| formula | theory | remark | added thickness [Å] | energy per cation from its crystalline oxide [eV] |
|---|---|---|---|---|
| amorphous SiO$_{2}$/HfO$_{2}$ interface modified by an oxide layer of 50 at.% Pb and 50 at.% Sr on a cation basis | r2SCAN | a learned potential made the glass | 2.77 | -0.796 |